| Formula | Case | Method | Remark | Result |
|---|---|---|---|---|
| near-interface Si dangling bond with three Si back-bonds at Si₂N₂O/Si(001) | 1.0 Å into the Si from interface 2, total charge 0, reaction: Si-H → H in one of that atom's back bonds | HISS | one path at one site in one model; the same calculation in HSE06 missed its lab check | activation barrier in the forward direction 1.84 eV; reverse reaction barrier 0.33 eV; reaction energy 1.51 eV |
| amorphous Al2O3 with 7.2 OH per nm² | reaction O-[C2H6ClSi]* + MoO2Cl2 → O-MoOCl2(O[C2H6ClSi])* at a full inhibitor layer of dichlorodimethylsilane (bound by SiMe2Cl2 + H* → SiC2H6Cl* + HCl; 3.6 per nm²), less one molecule per cell,, 1.11 nm² cell, gas at 10 Pa | transition-state theory on HSE06-D3(BJ)//r²SCAN+rVV10 | not checked against measurements; one patch of a glass that a learned potential made; the slab has a lower form; with estimated vibrations | Arrhenius activation energy of the surface reaction starting from the adsorbed state at 400 °C 1.00 eV; log10 k_fwd (k_fwd in s⁻¹, adsorbed reactant) at 400 °C 3.9; log10 of the back-reaction rate constant in s⁻¹ at 400 °C 2.2; lg(rf / s⁻¹) per site, reverse reaction excluded, T = 400 °C -3.2 |
| the reaction Al(CH3)BrCl* → AlBrCl* + CH3* on Al-terminated γ-TiAl(110) | - | r²SCAN+rVV10//rev-vdW-DF2 | this method puts whole depositions too far uphill; the slab's lower magnetic state isn't used | surface reaction energy ΔE, each adsorbate in its own cell 0.34 eV |
| gas-phase dissociative electron attachment e⁻ + MoMe → Mo⁻ + CH3 | - | ωB97M-V//ωB97X-D3(BJ) | not checked against measurements | thermochemical threshold at 0 K 1.46 eV |
| clean GaN(10-10) | surface N atom (bonded to 3 Ga, and to In of the adsorbate; level with the adsorbate-free surface's top heavy atom) beside reacted InMe3 (split into CH3In (on Ga and N), CH3 (on N) and CH3 (on Ga)), surface coverage 1.01 nm⁻² | r²SCAN+rVV10 | other products may be lower | minimum N–Ga bond length 1.84 angstrom; longest N–Ga bond 1.97 angstrom; N–In(ads) bond length 2.26 angstrom |
| gaseous Ir(hfac) | name: (hexafluoroacetylacetonato)iridium | PBE0-D3(BJ)//ωB97X-D3(BJ) | not checked against measurements | ionisation energy (vertical) 7.94 eV; adiabatic ionization potential 7.88 eV; EA_v 1.46 eV; EA_adiab 1.79 eV; E(neutral) − E(anion) at the anion's equilibrium geometry 2.15 eV |
| isolated neutral Mn–Y diatomic system | lowest electronic state located, positive if the negative end points away from Y | scalar-relativistic r²SCAN | - | electric dipole moment μ(r = 2 Å) 1.51 D; electric dipole moment μ(r = 2.2 Å) 2.30 D |
| amorphous In-Ga-Zn oxide (In:Ga:Zn = 1:1:2) | O atom (bonded to 2 In, 1 Ga and 1 Zn; 2.58 Å from the defect) at an O vacancy (charge 0; the missing O was bonded to 1 In, 1 Ga and 2 Zn; nearest metals Zn at 1.6 Å, In at 1.9 Å, Zn at 2.3 Å, Ga at 2.5 Å and Zn at 3.2 Å) | HSE06 on r²SCAN geometries | such values missed their lab check; a learned potential made the glass; it may ionize in a larger cell; includes a lasting rearrangement of the glass | ¹⁷O quadrupolar coupling constant C_Q -3.30 MHz |
| the gas-phase ion-pair formation e⁻ + POI2 → PI2⁺ + O⁻ + e⁻ | - | PBE0-D3(BJ)//ωB97X-D3(BJ) | not checked against measurements | thermochemical threshold at 0 K 11.59 eV |
| electron-impact fragmentation of MoCl₂Br₃ gas into the cation MoClBr₃⁺ and the atomic anion Cl⁻ | - | r²SCAN-D4//ωB97X-D3(BJ) | not checked against measurements | thermochemical threshold at 0 K 6.75 eV |
| planar-constrained hexagonal h-GaN with 29.2% of the cations replaced by Sc | zero external stress, random alloy modelled by one Ga₃₄Sc₁₄N₄₈ SQS | r2SCAN meta-GGA | - | a lattice parameter 3.436 angstrom; c-axis lattice constant 4.576 angstrom |
| pristine (010) facet of Pnma NiSi (smallest lattice constant b) | C atom (bonded to O and 2 C, and to Si of the surface) of intact adsorbed hexafluoroacetylacetone (enol), surface coverage 0.89 nm⁻² | RPBE ΔSCF on r²SCAN+rVV10 geometries | not checked against measurements; the thin slab distorts; the surface is metastable, as it has a lower form | core-level C 1s binding-energy shift (relative to C bonded to O and 2 C in gaseous Hhfac, 1.31, 1.36 and 1.52 Å from its heavy neighbours, after adding the adsorbate-free surface's work function) -3.03 eV |
| surface reaction NHN(ads) → NH(ads) + N(ads) on ε-TaN(10-11) with N termination | - | optB88-vdW//rev-vdW-DF2 | not checked against measurements | surface reaction energy ΔE, each adsorbate in its own cell -1.76 eV |
| amorphous HfO₂ with 6.7 OH/nm² | 2,2,6,6-tetramethyl-3,5-heptanedione (enol) adsorbed, cell footprint 2.39 nm² | transition-state theory on optB88-vdW//r²SCAN+rVV10 | not checked against measurements; one patch of a glass that a learned potential made | molecular desorption activation energy from the local Arrhenius slope at 250 °C 1.66 eV; log10 of the first-order rate constant for molecular desorption in s⁻¹ at 150 °C -0.8; log10 of the first-order rate constant for molecular desorption in s⁻¹ at 250 °C 3.0; log10 of the first-order rate constant for molecular desorption in s⁻¹ at 350 °C 5.5; log10 of the first-order rate constant for molecular desorption in s⁻¹ at 450 °C 7.3 |
| gas-phase reaction cyclo[C(CH(CH3)2)CH2CH2C(CH3)CHCH] → cyclo[C(CH3)CH2CH2C(CHCH3)CHCH] + CH3 | - | a collision-limit estimate on PBE0-D3(BJ) with Lindemann falloff | not checked against measurements | log10 of the upper-bound first-order rate constant (s⁻¹) at 300 °C under 100 Pa of N₂ -4.7 |
| gaseous Ga(C5Me5)Me | name: methyl(pentamethylcyclopentadienyl)gallium | PBE0-D3(BJ)//ωB97X-D3(BJ) | not checked against measurements | ionisation energy (vertical) 5.85 eV; adiabatic ionization potential 4.82 eV; EA_v 0.50 eV; adiabatic electron affinity (anion optimises to a rearranged structure) 1.37 eV; vertical detachment energy (VDE) of the structurally rearranged anion 2.07 eV |